Computed values

SnCs2Br3I3 (Fmm2, orthorhombic) was studied in GGA-PBE (remark: doubtful), where its orientationally averaged electronic relative permittivity ε_r,∞ equals 3.758 and its direction-averaged n(0) equals 1.938.